{"formula": "NaTaN2", "sg": "I-42d", "xc": "PET-OMAD-S (machine-learned potential)", "bulk modulus K [GPa]": 68}
{"formula": "trigonal Ga6P5As", "sg": "P31m", "xc": "PET-MAD-S 1.6+D3(BJ) (machine-learned potential)", "bulk modulus K [GPa]": 80}
{"formula": "Ti3Pt", "sg": "Pm-3n", "xc": "DFT (r2SCAN)", "bulk modulus K [GPa]": 169}
{"formula": "Fe2Co2PtNi", "sg": "P-3m1", "xc": "PET-OMat-S (machine-learned potential)", "bulk modulus K [GPa]": 186}
{"formula": "orthorhombic TaRhCu2Ni2", "sg": "Imm2", "xc": "DFT (r2SCAN)", "bulk modulus K [GPa]": 236}
{"formula": "monoclinic Cs2In2As2O", "sg": "C2/m", "xc": "MACE-MPA-0 (machine-learned potential)", "bulk modulus K [GPa]": 24}
{"formula": "Ni2CuAl", "sg": "I4/mmm", "xc": "DFT-PBEsol", "bulk modulus K [GPa]": 188}
{"formula": "Hf2Ni3Cu4", "sg": "C2/m", "xc": "SevenNet-l3i5 (machine-learned potential)", "bulk modulus K [GPa]": 170}
{"formula": "Fe12Pd3Pt", "sg": "Im-3m", "xc": "MACE-MPA-0 (machine-learned potential)", "bulk modulus K [GPa]": 146}
{"formula": "monoclinic Cs2LaBiSe4", "sg": "P2/m", "xc": "DFT-PBEsol", "bulk modulus K [GPa]": 35}
{"formula": "Zr2Nb3Fe", "sg": "R-3m", "xc": "PET-OMat-S (machine-learned potential)", "bulk modulus K [GPa]": 146}
{"formula": "Ta2Nb2As3P5", "sg": "P1", "xc": "PET-OMat-S (machine-learned potential)", "bulk modulus K [GPa]": 129}
{"formula": "orthorhombic Mg3CdSeTe3", "sg": "Amm2", "xc": "PET-OMAD-S+D3(BJ) (machine-learned potential)", "bulk modulus K [GPa]": 42}
{"formula": "tetragonal Fe3Ni4Ga", "sg": "I4/mmm", "xc": "SevenNet-l3i5 (machine-learned potential)", "bulk modulus K [GPa]": 143}
{"formula": "tetragonal Ti2MoCu", "sg": "P4/mmm", "xc": "DFT-PBEsol", "bulk modulus K [GPa]": 158}
{"formula": "Ti2MoAl3", "sg": "Cmmm", "xc": "EAM (force field)", "bulk modulus K [GPa]": 63}
{"formula": "tetragonal CdSn3Se4", "sg": "P4/mmm", "xc": "PET-MAD-S 1.6 (machine-learned potential)", "bulk modulus K [GPa]": 53}
{"formula": "Pt2NiCu9", "sg": "P-3m1", "xc": "DFT-PBEsol", "bulk modulus K [GPa]": 193}
{"formula": "monoclinic ordered In0.5Ga0.5S", "sg": "P21/m", "xc": "PET-OMAD-S (machine-learned potential)", "bulk modulus K [GPa]": 15}
{"formula": "SnGe2Si5", "sg": "P-42m", "xc": "DFT (r2SCAN)", "bulk modulus K [GPa]": 81}
{"formula": "tetragonal Cs2AgPbBr6", "sg": "I4/m", "xc": "DFT-PBEsol", "bulk modulus K [GPa]": 27}
{"formula": "hexagonal NbMo3S4Se4", "sg": "P-6m2", "xc": "HSE06+D3(BJ)", "bulk modulus K [GPa]": 70}
{"formula": "Mn2Co3Ge", "sg": "P-3m1", "xc": "PET-OMat-S (machine-learned potential)", "bulk modulus K [GPa]": 201}
{"formula": "triclinic BaAg2SiSTe3", "sg": "P1", "xc": "DFT-PBEsol", "bulk modulus K [GPa]": 29}
{"formula": "trigonal Hf3Zr4TiN8", "sg": "P3m1", "xc": "PET-OMAD-S (machine-learned potential)", "bulk modulus K [GPa]": 239}
{"formula": "orthorhombic PdAu4Al", "sg": "Amm2", "xc": "DFT-PBEsol", "bulk modulus K [GPa]": 171}
{"formula": "tetragonal KCo2Se2", "sg": "I4/mmm", "xc": "DFT (r2SCAN)", "remark": "doubtful: it relaxed to a cell whose proportions differ from the given one's by over 8%", "bulk modulus K [GPa]": 42}
{"formula": "monoclinic HfZr5C3O2", "sg": "Cm", "xc": "DFT-PBEsol", "bulk modulus K [GPa]": 200}
{"formula": "trigonal Ti10Ga6C", "sg": "P-31m", "xc": "hybrid DFT (HSE06)", "bulk modulus K [GPa]": 137}
{"formula": "tetragonal La4Ni6Pt2SiGe7", "sg": "I-42m", "xc": "SevenNet-0 (machine-learned potential)", "bulk modulus K [GPa]": 117}
{"formula": "rhombohedral Ti2W5", "sg": "R-3m", "xc": "EAM (force field)", "bulk modulus K [GPa]": 220}
{"formula": "tetragonal WRuNi2", "sg": "P4/mmm", "xc": "MACE-MPA-0 (machine-learned potential)", "bulk modulus K [GPa]": 259}